Calculated properties

Calculations on Co substituting for Ru at the Σ7 (321)[-111] symmetric tilt grain boundary in CsCl-type RuAl (one solute atom per 1.00 nm²) with RPBE (remark: not checked against measurements) yield a Rice-Wang change in the work of separation per solute atom (negative if embrittling) (solute at its most stable site on either fracture surface) of 0.06 eV.

Calculations on the etch step (*Ge)(*Si)Si(OH)2 + H2O(g) + H2O(g) → (*Si)Si(OH)3 + *GeH + H2O(g) (H2O breaking the Si-Ge back bond, with a second H2O as the proton's relay; once the site has reacted with 1 H2O) on Si0.5Ge0.5(100)-(2×1), with one H on each dimer atom (at the Si that starts bonded to O at 1.64, O at 1.65, Si at 2.36 and Ge at 2.40 Å, whose 2.40 Å bond breaks, 1.22 nm² cell) with r2SCAN+rVV10 (remark: one random arrangement of the alloy) yield a Si-O distance at the transition state (a bond that the reaction forms) of 1.66 Å, a O-H distance at the transition state (a bond that the reaction forms) of 0.99 Å, a Ge-H distance at the transition state (a bond that the reaction forms) of 2.15 Å, a O-H distance at the transition state (a bond that the reaction breaks, shorter of two) of 1.05 Å, a O-H distance at the transition state (a bond that the reaction breaks, longer of two) of 1.85 Å and a Si-Ge distance at the transition state (a bond that the reaction breaks) of 3.63 Å.

Calculations on the reaction O-WF5* + AlMe3 → O-WMeF4* + AlMe2F (ligand swap with a co-reactant; following O-H* + WF6 → O-WF5* + HF; the grafted W is bonded to one O of the surface) on α-cristobalite SiO2(101) with 4.9 single silanols per nm² (1.63 nm² cell) with transition-state theory on HSE06-D3(BJ)//r2SCAN+rVV10 (remark: not checked against measurements; a higher saddle may lie on the way; a lower path may exist) yield a log10 of the rate constant of crossing the barrier in s⁻¹ (from the adsorbed state, 400 °C) of 4.2.

Calculations on trimethylindium (TMI) on pristine InAs(110) (coverage 0.64 × 10¹⁴ cm⁻², molecular state) with r2SCAN+rVV10 (remark: this method missed its lab check; partly dissociated, with a bond stretched by over 18%; at best metastable, as a reacted form is lower in r2SCAN+rVV10) yield an adsorption energy (negative if bound) of -1.34 eV.

With r2SCAN on HSE06 geometries, we obtain for Au at an interstitial site (Au_i) in wurtzite GaN (charge +2, spin 1/2, about Cs symmetry, nucleus: Ga with 4 N at 1.90 to 2.01 Å and 1 Ga at 2.73 Å, 5.69 Å from the atom with the most spin) (remark: the isotropic part lacks core polarization; in a test radical the isotropic part was over 25% off the all-electron value) an isotropic ⁶⁹Ga hyperfine coupling a of -4.84 MHz and an axial ⁶⁹Ga hyperfine coupling b (A∥ = a + 2b) of -0.39 MHz.

With LAK on r2SCAN geometries, we obtain for a Ga atom (bonded to 4 O; 3.70 Å from the defect) at interstitial H (charge +1; as a hydroxyl; nearest metals Zn at 2.6 Å, In at 2.7 Å, In at 3.0 Å, In at 3.0 Å and In at 3.0 Å) in amorphous In-Ga-Zn oxide (In:Ga:Zn = 2:1:1) (remark: such values missed their lab check; a learned potential made the glass; includes a lasting rearrangement of the glass; the sign means little, as η is near 1) a quadrupole coupling C_Q of ⁷¹Ga of 11.8 MHz.

Calculations on a H–C defect pair (H_i–C_O) in ordered Hf0.5Zr0.5O2 (space group Pc, No. 7) (at an O site coordinated by 2 Hf and 2 Zr (mean distance 2.19 Å), magnetic moment 1 μB in charge state -2 and 0 μB in charge state -3, metastable configuration in charge state -2) with r²SCAN (remark: one charge is never the lowest (negative U); the host also self-traps holes; from an extrapolated curve; such barriers missed their lab check, and real ones can be far lower) yield a classical capture barrier from the configuration-coordinate curves (hole capture at charge -3) of 0.68 eV.

Calculations on an O atom (bonded to 4 Zn; 3.64 Å from the defect) at interstitial H (charge +1; as a hydroxyl; nearest metals Zn at 2.4 Å, Zn at 2.4 Å, Zn at 2.5 Å, Zn at 2.6 Å and Zn at 2.8 Å) in amorphous Ga-Zn oxide (Ga:Zn = 1:5) with HSE06 on r2SCAN geometries (remark: such values missed their lab check; a learned potential made the glass; includes a lasting rearrangement of the glass) yield a quadrupole coupling C_Q of ¹⁷O of 1.51 MHz.

Calculations on a N–N defect pair (NO–NO) in InGaZnO4 (space group P2/m, No. 10) (Ga and Zn ordered in rows, charge -1, spin 1/2, on the O site with 2 Ga and 2 Zn at a mean 2.03 Å and the O site with 2 Ga and 2 Zn at a mean 2.03 Å, about C1 symmetry, nucleus: Ga with 4 O at 1.87 to 2.19 Å and 1 N at 1.91 Å, 1.91 Å from the atom with the most spin) with DD-PBE0 on HSE06 geometries (remark: the isotropic part lacks core polarization) yield an isotropic ⁶⁹Ga hyperfine coupling a of -128 MHz and an axial ⁶⁹Ga hyperfine coupling b (A∥ = a + 2b) of 1.71 MHz.

Calculations on an Y–La defect pair (YZr–LaZr) in ZrSiO4 (space group I4_1/amd, No. 141) (most favourable atomic arrangement for each defect charge) with DD-r2SCAN (remark: not checked against measurements) yield a relaxation volume (charge -1, Fermi level at the valence band top) of 25.6 Å³ and a relaxation volume (charge -1, Fermi level at the conduction band bottom) of 21.3 Å³.

Calculations on F on O's site next to Y on Hf's site in HfSiO4 (space group I41/amd) (charge +1, spin 1/2, about Cs symmetry, nucleus: Si with 4 O at 1.60 to 1.69 Å, 1.69 Å from the atom with the most spin) with r2SCAN on HSE06 geometries yield a net spin on the atom (in its Voronoi cell) of -0.013 electrons.

With r2SCAN on HSE06 geometries, we obtain for a Si–Si defect pair (SiB–SiB) in c-BN (charge +1, spin 1/2, about C2v symmetry, nucleus: N with 4 B at 1.57 to 1.59 Å, 2.98 Å from the atom with the most spin, mean of 2 alike) (remark: in a test radical the isotropic part was over 25% off the all-electron value) an isotropic ¹⁴N hyperfine coupling a of 9.54 MHz and an axial ¹⁴N hyperfine coupling b (A∥ = a + 2b) of 0.20 MHz.

With rev-vdW-DF2, we obtain for the band of the skeletal bend at Sn bonded to six O (mixed with the Hf-O stretch of O bonded to Hf and three Sn; skeletal bend at Hf bonded to three Cl and three O; one mode per cell) at the reacting site after the step HfCl4 → HfCl3* + Cl* on bare SnO2(110) in the rutile structure (1.3 nm² surface cell) (remark: not checked against measurements; the product may have lower forms; less sure, as it couples to atoms that were held) an infrared intensity (per cell, field normal to the surface) of 5.0 km/mol.

With r2SCAN ΔSCF on r2SCAN+rVV10 geometries, we obtain for a surface Pd atom (bonded to 9 Pd, and to C of the adsorbate; 0.2 Å above the adsorbate-free surface's top heavy atom; one of 2 alike) beside reacted InMe3 (split into CH3In (on Pd) and 2 × CH3 (on Pd)) on pristine Pd(111) (adsorbate coverage of 0.95 per nm²) (remark: its lab check passed, but had no case like this; other products may be lower) a core-level Pd 3d5/2 binding energy (from the Fermi level, calibrated to one measured line) of 335.90 eV, a core-level Pd 3d5/2 binding-energy shift (relative to the substrate's own line) of 0.81 eV, an initial-state part of the Pd 3d5/2 shift (relative to the substrate's own line) of 0.32 eV and a final-state (screening) part of the Pd 3d5/2 shift (relative to the substrate's own line) of 0.49 eV.

Calculations on Ca on Al's site next to F on O's site in alpha-Al2O3 (space group R-3c) (charge -1, spin 1/2, about C1 symmetry, nucleus: F with 1 Al at 1.72 Å and 1 Ca at 2.09 Å, part of the defect, 2.66 Å from the atom with the most spin) with HSE (remark: this charge is never the stable one) yield a net spin on the atom (in its Voronoi cell) of 0.134 electrons, a net s spin on the atom (in its PAW sphere) of 0.009 electrons and a net p spin on the atom (in its PAW sphere) of 0.046 electrons.

Calculations on dissociation of adsorbed CCHCHCHCHCC into adsorbed CHCHCHC and CHCC on the (101) surface of θ-CuAl2, Al/Cu-terminated with optB88-vdW//rev-vdW-DF2 (remark: the same calculation in rev-vdW-DF2 missed its lab check; the surface itself rearranges; the barrier may be far too high, as the path may not begin at the reactant's lowest pose) yield an activation barrier from the adsorbed reactant of 1.27 eV.

Calculations on interstitial La in amorphous Ir45Ta55 (inserted into the largest voids, then relaxed, average over sites) with r²SCAN (remark: not checked against measurements; a learned potential made the glass; other atoms move most in some hops; some hops end in hardly any well) yield a solution energy at the easiest hop's saddle (against bulk La) of 4.28 eV.

With HSE06 at r2SCAN's lattice, we obtain for a N–H defect pair (N_i–H_i) in w-AlN (C1 geometry, q = +1) a bond length H-N (at the defect) of 1.030 Å and a distance H···N (to the nearest acceptor that the defect's H faces) of 2.045 Å.

With rev-vdW-DF2, we obtain for the reaction Rh(CH2CHCHCH2)(Cp)* → Rh(cyclo[CCHCHCHCH])(CH2CHCHCH2)* + H* on Rh(111) precovered with 1.9 (Cp) per nm² (1.57 nm² cell) a C-H distance in the transition state (breaking bond) of 1.60 Å, a magnitude of the transition state's imaginary frequency (rigid slab) of 779 cm-1, a net Bader charge on the adsorbate in the transition state of -0.26 e and a zero-point correction to the forward barrier of -0.13 eV.

Calculations on an intermediate in the gas-phase ligand-exchange reaction Ru(CH3)2Cl2 + Al(CH3)3 → Ru(CH3)3Cl + Al(CH3)2Cl (spin triplet, original bonds retained alongside the new ones) with PW6B95-D3(BJ)//ωB97X-D3(BJ) (remark: not checked against measurements) yield an enthalpy at 298 K relative to the separated reactants of -87.8 kJ/mol.

Calculations on the reaction Y-O + H2 → Y-H + H-O of one molecule with one Y-O bond in a-Y2O3 (for one 2.49 Å Y–O linkage taken as typical, its attacked Y having 5 bonds to O and its outgoing O bridging 4 Y at 102°, 114° and 115° to the linkage) with rev-vdW-DF2 on r2SCAN+rVV10 geometries (remark: the same calculation in r2SCAN+rVV10 missed its lab check on reaction energies; a learned potential made the glass; other bonds change too; the search is unsure in glasses with a metal; the molecule falls apart with no barrier) yield a reaction energy (from the free gas and the empty glass, negative if favourable) of 0.92 eV.

With detailed balance with unit sticking on r2SCAN+rVV10//rev-vdW-DF2, we obtain for adsorbed CO2 on Si/Ti-terminated Ti5Si3(0001) (remark: the same calculation in rev-vdW-DF2 missed its lab check on binding energies; run without spin, with rev-vdW-DF2's change with spin added; the program warned about an electronic state) a log10 of the desorption rate constant in s⁻¹ (200 °C) of -9.5, a log10 of the desorption rate constant in s⁻¹ (300 °C) of -5.0 and a log10 of the desorption rate constant in s⁻¹ (400 °C) of -1.9.

Calculations on a surface W atom (bonded to 10 W, and to Sn of the adsorbate; level with the adsorbate-free surface's top heavy atom; one of 2 alike) beside reacted SnCl4 (split into Sn (on W) and 4 × Cl (on W)) on pristine W(110) (adsorbate coverage of 0.88 per nm²) with RPBE ΔSCF on r2SCAN+rVV10 geometries (remark: its lab check passed, but had no case like this; other products may be lower) yield a core-level W 4f7/2 binding energy (from the Fermi level, calibrated to one measured line) of 31.04 eV and a core-level W 4f7/2 binding-energy shift (relative to the substrate's own line) of -0.35 eV.

With r2SCAN with semicore states, we obtain for an In atom (bonded to 5 O at 2.03 to 2.25 Å) in amorphous In-Ga-Zn-O (In:Ga:Zn = 5:1:6) (defect-free, melt-quenched sample 6) (remark: such values missed their lab check, which had only other elements; a learned potential made the glass) a quadrupole coupling C_Q of ¹¹⁵In of -221 MHz.